First-principles data

Sr₃FeVReO₉ in P3m1, no. 156 by DFT-r2SCAN → volume per atom 11.9 Å3/atom